Computed values

Q: What does DFT (PBEsol) give for orthorhombic BaCa2Au2(010) surface [Cmc2_1] (14.6 Å slab)?
A: The work function is 2.69 eV.

Task: estimate the DFT (PBEsol) result for orthorhombic V2Pd3(001) surface [Cmcm] (6.5 Å slab) (remark: doubtful).
Answer: work function 4.85 eV

Task: estimate the DFT (PBEsol) result for the (001) surface of AuSnSb [Pbca] (6.6 Å film).
Answer: work function 4.53 eV

Q: What does HSE06 hybrid DFT give for orthorhombic Sc3CuO(110) surface [Cmcm] (9.4 Å slab)?
A: The work function is 3.16 eV.